We ran PET-MAD-S 1.6 (machine-learned potential) on the InGa3Sb4 (11-20) surface (R3m, No. 160) (11.2 Å slab) and found that its surface energy is 0.51 J/m2.
We ran r²SCAN on the (100) surface of Sr2GaTaO6 (I4/m) (11.1 Å film) and found that its surface energy is 1.43 J/m2.
We ran PBE+D3(BJ) on the (11-20) surface of CaGeSi (R3m) (9.8 Å film) (remark: doubtful: it includes the strain energy of another functional's geometry) and found that its surface energy is 1.10 J/m2.
We ran PBEsol on the tetragonal tungsten disilicide (110) surface (I4/mmm, No. 139) (6.8 Å slab) and found that its surface energy is 2.53 J/m2.
We ran PBEsol on the B33 ZrNi (010) surface (Cmcm, No. 63) (9.9 Å slab) and found that its surface energy is 1.74 J/m2.
When the TaVO5 (100) surface (Pmn21, No. 31) (7.5 Å slab) is calculated with PBEsol (remark: doubtful: it includes the strain energy of another functional's geometry), the surface energy is 0.51 J/m2.
When the (10-11) surface of NiFe (R-3m) (4.3 Å film) is calculated with SevenNet-l3i5 (machine-learned potential), the surface energy is 1.49 J/m2.
When the (11-20) surface of HfZrCO (R3m) (6.5 Å film) is calculated with r²SCAN (remark: doubtful: it includes the strain energy of another functional's geometry), the surface energy is 2.85 J/m2.
We ran MS2 on the (10-10) surface of HfN (P63/mmc) (10.9 Å film) (remark: doubtful: it includes the strain energy of another functional's geometry) and found that its surface energy is 2.40 J/m2.
When the AlSc2N3 (001) surface (I4/mmm, No. 139) (19.6 Å slab) is calculated with MACE-MPA-0 (machine-learned potential), the surface energy is 1.09 J/m2.
We ran LDA on the Pt2GeSi (010) surface (P21/m, No. 11) (5.5 Å slab) (remark: doubtful: it includes the strain energy of another functional's geometry) and found that its surface energy is 1.77 J/m2.
When the (110) surface of MgO (magnesium oxide) (Fm-3m, No. 225) (6.0 Å slab) is calculated with PBEsol (remark: doubtful: it includes the strain energy of another functional's geometry), the surface energy is 2.26 J/m2. As measured, MgO (Fm-3m) has a mean surface energy of 1 J/m² (298 K, in vacuum or inert gas).
We ran r²SCAN on the PtNiCuAl3 (110) surface (P4mm, No. 99) (6.3 Å slab) and found that its surface energy is 1.27 J/m2.
When the PdAgCuIn (11-20) surface (P3m1, No. 156) (7.6 Å slab) is calculated with PBE, the surface energy is 0.64 J/m2.
We ran PBE on the (10-10) surface of TaN (tantalum nitride) (P-62m, No. 189) (10.6 Å slab) and found that its surface energy is 3.30 J/m2.
When the fcc nickel (110) surface (11.2 Å slab) is calculated with PBE, the surface energy is 2.30 J/m2. Measurements on Ni (Fm-3m) find a mean surface energy of 1.73 J/m².
We ran PBE on the Pb2TeS (110) surface (P4/mmm, No. 123) (9.5 Å slab) and found that its surface energy is 0.16 J/m2.
When the IrRhAl2 (110) surface (P4/mmm, No. 123) (8.4 Å slab) is calculated with PBEsol, the surface energy is 2.15 J/m2.
When the LaY2 (11-20) surface (P-6m2, No. 187) (5.4 Å slab) is calculated with PBEsol, the surface energy is 1.03 J/m2.
When the TiNbC2 (11-20) surface (R-3m, No. 166) (9.3 Å slab) is calculated with PET-OMAD-S (machine-learned potential), the surface energy is 3.67 J/m2.
We ran r²SCAN on the Ca3Au (100) surface (Pnma, No. 62) (7.8 Å slab) (remark: doubtful: it includes the strain energy of another functional's geometry) and found that its surface energy is 0.57 J/m2.
When the (110) surface of AlN (F-43m) (13.9 Å film) is calculated with PET-OMat-S (machine-learned potential), the surface energy is 2.28 J/m2.
When the (001) surface of rock-salt KCl (Fm-3m) (9.4 Å film) is calculated with WC (remark: doubtful: it includes the strain energy of another functional's geometry), the surface energy is 0.11 J/m2. When the (001) surface of KCl (Fm-3m) is measured, the surface energy is 0.11 J/m² (single crystal, (001) face, 298 K, in air, cleavage).
We ran PBE on the β-cobalt aluminide (110) surface (8.0 Å slab) (remark: doubtful: it includes the strain energy of another functional's geometry) and found that its surface energy is 2.18 J/m2.
When the Cs2CuNbSe4 (100) surface (Fddd, No. 70) (7.1 Å slab) is calculated with PBEsol, the surface energy is 0.85 J/m2.
When the B1 indium arsenide (001) surface (14.1 Å slab) is calculated with PET-MAD-S 1.6 (machine-learned potential), the surface energy is 0.40 J/m2. In the lab, InAs (F-43m) shows a surface energy of 0.43 J/m² (single crystal, (110) face, indentation).
We ran LDA on the 6H-zinc sulfide (10-10) surface (P63mc, No. 186) (4.4 Å slab) and found that its surface energy is 1.03 J/m2.
We ran PET-OMat-S (machine-learned potential) on the (001) surface of Fe (Fm-3m) (3.6 Å film) and found that its surface energy is 2.37 J/m2. As measured, Fe (bcc, Im-3m) has a mean surface energy of 2.1 J/m².
When the (010) surface of W3Mo2Si10 (Fmmm) (7.9 Å film) is calculated with PBE, the surface energy is 2.36 J/m2.
When the (010) surface of W2GeSi3 (Amm2) (9.2 Å film) is calculated with r²SCAN, the surface energy is 2.24 J/m2.
We ran PBEsol on the CrNiTe2 (010) surface (Imm2, No. 44) (17.1 Å slab) (remark: doubtful: it includes the strain energy of another functional's geometry) and found that its surface energy is 0.99 J/m2.
We ran PET-MAD-S 1.6 (machine-learned potential) on the (11-20) surface of PtCoO2 (R-3m) (5.7 Å film) and found that its surface energy is 2.15 J/m2.